Computed values

r2SCAN+rVV10 gives a neutral Si-on-Pt antisite (12-fold site) in SrPt3Si2 (P63/mmc) (36-atom cell, from the pure elements) (remark: doubtful: it includes the strain energy of another functional's geometry) a formation energy of 1.34 eV.
PET-OMat-S (machine-learned potential) predicts that a neutral V_Zr center (8-fold site) in Zr₁₀In₃Bi₃ (No. 189) (supercell size: 32 atoms, reference: pure elements) has a formation energy of 1.58 eV.
r2SCAN+D3(BJ) predicts that a neutral V_S center (site 2 of 4) in Pt₂S₂SeTe (No. 8) (supercell size: 36 atoms, reference: pure elements) has a formation energy of 1.83 eV.
DFT (PBEsol) gives a neutral Cu vacancy in Ba2AuCu (Pmc21) (32-atom cell, from the pure elements) a formation energy of 0.07 eV.
r2SCAN+rVV10 gives a neutral Pt vacancy (next to 6 Mg, 2 Mn and 4 Pt) in Mg5MnPt6 (Immm) (24-atom cell, from the pure elements) (remark: doubtful: it includes the strain energy of another functional's geometry) a formation energy of 2.23 eV.
r2SCAN meta-GGA predicts that a neutral V_As center (8-fold site) in Ca₂CdAs₂ (No. 36) (supercell size: 30 atoms, reference: pure elements) has a formation energy of 3.26 eV.
SevenNet-l3i5 (machine-learned potential) gives a neutral V_Ge center in ScGeNbO₆ (No. 102) (supercell size: 36 atoms, reference: pure elements) a formation energy of 10.07 eV.
r2SCAN+D3(BJ) gives a neutral Heᵢ center in LaAg₂O₄ (No. 88) (supercell size: 28 atoms, reference: pure elements) a formation energy of 2.10 eV.
DFT (PBEsol) predicts that a neutral S_Cu center in copper disulfide (No. 166) (supercell of 24 atoms, under copper-rich conditions) has a formation energy of 2.51 eV.
DFT-LDA gives a neutral V_Pt center (site 1 of 3) in Pt₅Ag (No. 123) (supercell of 24 atoms, under platinum-rich conditions) (remark: doubtful: it includes the strain energy of another functional's geometry) a formation energy of 1.43 eV.
DFT (PBEsol) gives a neutral Siᵢ center in magnesium silicide (No. 189) (supercell of 54 atoms, under magnesium-rich conditions) a formation energy of -0.39 eV.
r2SCAN+D3(BJ) predicts that a neutral V_Nb center in 2H-niobium diselenide (supercell of 24 atoms, under selenium-rich conditions) has a formation energy of 1.65 eV.
r2SCAN meta-GGA gives a neutral V_B center in Ba₂SrPt₇B₂ (No. 12) (supercell size: 36 atoms, reference: pure elements) a formation energy of 1.25 eV.
DFT (PBEsol) predicts that a neutral Pd_Au center in Sc₄RhPd₂Au (No. 166) (supercell size: 32 atoms, reference: pure elements) has a formation energy of -0.11 eV.
DFT (PBEsol) gives a neutral Nᵢ center in Ga₇N₂P₃As₂ (No. 1) (supercell size: 28 atoms, reference: pure elements) a formation energy of 1.80 eV.
DFT (PBEsol) predicts that a neutral Cu_Li center in Li₂Cu₂TeO₆ (No. 12) (supercell size: 33 atoms, reference: pure elements) has a formation energy of 3.33 eV.
DFT (PBEsol) gives a neutral Cuᵢ center in Pb₂CdSnSe₄ (No. 166) (supercell size: 32 atoms, reference: pure elements) (remark: doubtful) a formation energy of 0.87 eV.
SevenNet-l3i5 (machine-learned potential) predicts that a neutral Al vacancy in MgAu8Al2 (P-1) (33-atom cell, from the pure elements) has a formation energy of 1.49 eV.
HSE06 hybrid DFT gives a neutral V_Pd center in MnPd₂O₆ (No. 162) (supercell size: 27 atoms, reference: pure elements) (remark: doubtful: it includes the strain energy of another functional's geometry) a formation energy of 6.76 eV.
r2SCAN meta-GGA gives a neutral N interstitial in TaNb6MoC4 (P3m1) (48-atom cell, from the pure elements) a formation energy of -2.33 eV.
DFT (PBEsol) gives a neutral V_Fe center in barium iron niobate (No. 225) (supercell size: 40 atoms, reference: pure elements) (remark: not the ground state) a formation energy of 5.09 eV.
HSE06+D3(BJ) predicts that a neutral Hf-on-Ta antisite in HfTaS2Te2 (P3m1) (24-atom cell, from the pure elements) (remark: doubtful: it includes the strain energy of another functional's geometry) has a formation energy of -2.04 eV.
r2SCAN meta-GGA gives a neutral W_Ti center (next to 8 Ti and 6 W) in Ti₃W₅ (No. 12) (supercell of 24 atoms, under tungsten-rich conditions) a formation energy of -0.25 eV.
AM05 predicts that a neutral V_Cl center (3-fold site) in RbCa₂Cl₅ (No. 71) (supercell size: 32 atoms, reference: pure elements) (remark: doubtful: it includes the strain energy of another functional's geometry) has a formation energy of 4.97 eV.